First-principles data

ScZr4Zn (space group C2/c) | r2SCAN | reflectivity at 450 nm 55 % | reflectivity at 550 nm 58 % | reflectivity at 633 nm 61 % | reflectivity at 650 nm 61 %
TaTe3 (space group P2_1/m, monoclinic) | r2SCAN+rVV10 | reflectivity at 450 nm 42 % | reflectivity at 550 nm 44 % | reflectivity at 633 nm 46 % | reflectivity at 650 nm 45 %
Pt4B (space group R-3m) | r2SCAN | reflectivity at 450 nm 55 % | reflectivity at 550 nm 57 % | reflectivity at 633 nm 68 % | reflectivity at 650 nm 70 %
Ta6MoPd (space group I4/mmm) | r2SCAN | reflectivity at 450 nm 57 % | reflectivity at 550 nm 60 % | reflectivity at 633 nm 62 % | reflectivity at 650 nm 62 %
Ca2Ni2RhGe2 (space group Pmma) | r2SCAN | reflectivity at 450 nm 50 % | reflectivity at 550 nm 53 % | reflectivity at 633 nm 56 % | reflectivity at 650 nm 56 %
AuCuTe2Se2 (space group P2/c, monoclinic) | r2SCAN | reflectivity at 450 nm 46 % | reflectivity at 550 nm 50 % | reflectivity at 633 nm 52 % | reflectivity at 650 nm 52 %
Ni2LaP2 (space group P4/nmm, tetragonal) | r2SCAN | reflectivity at 450 nm 45 % | reflectivity at 550 nm 44 % | reflectivity at 633 nm 48 % | reflectivity at 650 nm 49 %
Al5Pd3La (space group Cmcm, orthorhombic) | r2SCAN | reflectivity at 450 nm 42 % | reflectivity at 550 nm 49 % | reflectivity at 633 nm 59 % | reflectivity at 650 nm 61 %
SrAuBi3 (space group Pmn21) | r2SCAN+rVV10 | reflectivity at 450 nm 51 % | reflectivity at 550 nm 56 % | reflectivity at 633 nm 54 % | reflectivity at 650 nm 54 %
ZnFe (space group Pmma, orthorhombic) | r2SCAN | reflectivity at 450 nm 51 % | reflectivity at 550 nm 58 % | reflectivity at 633 nm 57 % | reflectivity at 650 nm 55 %
Mn2MoAl (space group Fm-3m) | r2SCAN | reflectivity at 450 nm 50 % | reflectivity at 550 nm 51 % | reflectivity at 633 nm 47 % | reflectivity at 650 nm 48 %
Pd2Sr2Sb3 (space group Cmcm, orthorhombic) | r2SCAN+rVV10 | reflectivity at 450 nm 38 % | reflectivity at 550 nm 46 % | reflectivity at 633 nm 48 % | reflectivity at 650 nm 48 %
La2PdCu3Sb4 (space group P-4m2) | r2SCAN | reflectivity at 450 nm 52 % | reflectivity at 550 nm 54 % | reflectivity at 633 nm 54 % | reflectivity at 650 nm 55 %
RuYLa2Sr (space group P4/mmm, tetragonal) | r2SCAN | reflectivity at 450 nm 52 % | reflectivity at 550 nm 49 % | reflectivity at 633 nm 46 % | reflectivity at 650 nm 47 %
Y4As3Te (space group P6_3/mmc, hexagonal) | r2SCAN+rVV10 | reflectivity at 450 nm 36 % | reflectivity at 550 nm 32 % | reflectivity at 633 nm 30 % | reflectivity at 650 nm 30 %
AlZn4Cu5 (space group P4/mmm, tetragonal) | r2SCAN | reflectivity at 450 nm 56 % | reflectivity at 550 nm 49 % | reflectivity at 633 nm 69 % | reflectivity at 650 nm 78 %
GaPd6Sr2P (space group R-3m, rhombohedral) | r2SCAN | reflectivity at 450 nm 49 % | reflectivity at 550 nm 49 % | reflectivity at 633 nm 50 % | reflectivity at 650 nm 50 %
Ga3RhY3Ge2 (space group P-62m, hexagonal) | r2SCAN | reflectivity at 450 nm 54 % | reflectivity at 550 nm 50 % | reflectivity at 633 nm 53 % | reflectivity at 650 nm 54 %
BaCuP (space group P-6m2) | r2SCAN | reflectivity at 450 nm 36 % | reflectivity at 550 nm 42 % | reflectivity at 633 nm 45 % | reflectivity at 650 nm 44 %
BaCa2Ga2Al2 (space group R-3m) | r2SCAN | reflectivity at 450 nm 55 % | reflectivity at 550 nm 57 % | reflectivity at 633 nm 56 % | reflectivity at 650 nm 55 %
MgRh2Ge (space group Fm-3m) | r2SCAN | reflectivity at 450 nm 43 % | reflectivity at 550 nm 46 % | reflectivity at 633 nm 45 % | reflectivity at 650 nm 45 %
SnIn2BiTe4 (space group P2/m, monoclinic) | r2SCAN+rVV10 | reflectivity at 450 nm 65 % | reflectivity at 550 nm 66 % | reflectivity at 633 nm 69 % | reflectivity at 650 nm 68 %
InPd14Nb (space group P4/mmm, tetragonal) | r2SCAN | reflectivity at 450 nm 63 % | reflectivity at 550 nm 68 % | reflectivity at 633 nm 69 % | reflectivity at 650 nm 70 %
SrIrAl4 (space group Pmma) | r2SCAN | reflectivity at 450 nm 55 % | reflectivity at 550 nm 56 % | reflectivity at 633 nm 50 % | reflectivity at 650 nm 50 %